compound; system; theory; remark; result
amorphous SiO2 surface bearing 4.1 OH groups per nm²; "reaction O-[C3H9Si]* + AlH3(NMe3) → O-AlH2(NMe3)* + [C3H9Si]H (AlH3(NMe3) = trihydrido(trimethylamine)aluminium) at a full inhibitor layer of (dimethylamino)trimethylsilane (bound by SiMe3(NMe2) + H* → SiC3H9* + C2H7N; 2.8 per nm²), 1.45 nm² cell"; ωB97M-V//r2SCAN+rVV10; "not checked against measurements; one patch of a glass that a learned potential made; the slab has a lower form"; "transition-state energy (relative to the separated reactants) 0.51 eV; activation barrier (from the adsorbed state) 1.02 eV; reaction energy (from the separated reactants to the adsorbed products) -0.64 eV; reaction energy (from the separated reactants to the separated products) -0.48 eV"
clean Mo(110) surface; "AlCl3 adsorbed on a full inhibitor layer of butanethiol (bound by BuSH → C4H9S* + ½ H2; 5.9 per nm²), less one molecule per cell,, 1.54 nm² cell"; transition-state theory on rev-vdW-DF2//r2SCAN+rVV10; "not checked against measurements; it binds more strongly between the inhibitors; with estimated vibrations"; log10 of the rate constant of molecular desorption in s⁻¹ (150 °C) 12.2
bare TiN(100); "reaction Ru(EtCp)2 → C14H17Ru* + H* (by C-H scission, on the surface's metal atoms; Ru(EtCp)2 = bis(ethylcyclopentadienyl)ruthenium) at a full inhibitor layer of (dimethylamino)dimethyl(octyl)silane (bound by SiMe2(nOct)(NMe2) → SiC12H28N* + ½ H2; 1.1 per nm²), less one molecule per cell,, 1.78 nm² cell"; r2SCAN+rVV10; not checked against measurements; reaction energy (from the separated reactants to the adsorbed products) -0.67 eV
bare W(110); full inhibitor layer of 1,2-ethanedithiol (bound by ethanedithiol → C2H5S2* + ½ H2), 1.48 nm² cell, 3.4 molecules per nm²; r2SCAN+rVV10; a denser layer of further products may form; work function 2.53 eV
bare amorphous HfO2; reaction HfCp(NMe2)3 → Hf(C5H5)(NMe2)2* + NMe2* (HfCp(NMe2)3 = (cyclopentadienyl)tris(dimethylamido)hafnium), 1.19 nm² cell; r2SCAN+rVV10; "this method missed its lab check on barriers; crowded by its periodic images; one patch of a glass that a learned potential made"; activation barrier (from the adsorbed state) 0.34 eV
clean Ru(0001) surface; "reaction Ru(EtCp)2 → C14H17Ru* + H* (by C-H scission; Ru(EtCp)2 = bis(ethylcyclopentadienyl)ruthenium) at a full inhibitor layer of butylsilane (bound by SiH3(nBu) → SiC4H10* + H2; 6.3 per nm²), less one molecule per cell,, 1.57 nm² cell"; rev-vdW-DF2//r2SCAN+rVV10; "not checked against measurements; from a constrained structure, not a true saddle; the reference layer relaxed to a lower form"; "transition-state energy (relative to the separated reactants) 4.47 eV; activation barrier (from the adsorbed state) 5.07 eV; shift of the transition-state energy by the inhibitor (inhibited less uninhibited surface, each at its best site) 6.31 eV"
bare Cu(111); "reaction [C2H3O2]* + Hf(OiPr)4 → OiPr* + [C2H3O2]Hf(OiPr)3* (Hf(OiPr)4 = tetraisopropoxohafnium) at a full inhibitor layer of acetic acid (bound by AcOH → C2H3O2* + ½ H2; 6.7 per nm²), less one molecule per cell,, 1.48 nm² cell"; r2SCAN+rVV10; an unconfirmed saddle; "reacting Hf-O distance at the transition state (shorter of two) 2.11 Å; reacting Hf-O distance at the transition state (longer of two) 3.07 Å; reacting O-Cu distance at the transition state 1.96 Å"
hydroxylated monoclinic ZrO2(-111), with 4.5 bridging OH per nm², carrying the product of O-H* + Ru(cymene)(chd) → O-Ru(cymene)(chd·H)*; reaction Ru(cymene)(chd·H)* + H2 → RuH(cymene)* + chd·H2, 1.33 nm² cell, gas at 10 Pa; transition-state theory on rev-vdW-DF2//r2SCAN+rVV10; "not checked against measurements; a lower path may exist"; "Arrhenius activation energy of the reaction from the adsorbed state (250 °C) 0.79 eV; log10 of the rate constant of the reaction from the adsorbed state in s⁻¹ (250 °C) 5.0; log10 of the reverse rate constant in s⁻¹ (250 °C) 12.8; log10 of the reaction probability per collision (250 °C) -12.1"